Simulation summary

Ca2Ni2Sn (C2/c); r2SCAN meta-GGA; wavelength of the dip in R(λ) 420 nm; reflectivity at the bottom of the spectral dip 45 %
V2FeNi9 (P4/mmm); r2SCAN meta-GGA; V 3d PDOS per atom integrated over occupied states 3.9; barycentre of the filled part of the V 3d band referenced to the Fermi energy -2.90 eV; Fe 3d PDOS per atom integrated over occupied states 6.5; barycentre of the filled part of the Fe 3d band referenced to the Fermi energy -4.04 eV; Ni 3d PDOS per atom integrated over occupied states 8.8; barycentre of the filled part of the Ni 3d band referenced to the Fermi energy -2.51 eV
GdCdTiSbO7 (Imma); r2SCAN meta-GGA; modulus of the Gd atomic spin moment with SO coupling 6.82 Bohr magnetons
barium orthogermanate (Ba2GeO4) (Pna21); r2SCAN meta-GGA; electron effective mass 0.44 m0
Li6RuH8 (Fm-3m); HSE06 hybrid DFT; calculated smallest direct gap 2.61 eV; calculated E_g^SOC 2.61 eV
Ca2BiS (R-3m); r2SCAN+rVV10; ħω_p (intraband, unscreened) 3.83 eV; minimum Drude plasma frequency over polarization directions 0.17 eV; lowest-energy plasmon 2.35 eV; interband absorption onset energy 0.71 eV; above-plasmon transparency window width 0.00 eV; solar absorptance of an opaque sample 57 %
AgPbCl3 (Cm); r2SCAN+rVV10; hole effective mass at 2° from the c axis 0.51 m0; hole effective mass along b 3.5 m0; m_h at 2° to the (100) plane normal 18 m0
Sc4PdPt2 (R-3m); r2SCAN meta-GGA; ħω_p (intraband, unscreened) 3.41 eV; minimum Drude plasma frequency over polarization directions 3.26 eV; lowest-energy plasmon 11.75 eV; plasmonic quality factor −ε_1/ε_2 at 633 nm 0.32; solar absorptance of an opaque sample 47 %; visible light transmission (VLT) through a 10 nm film 43 %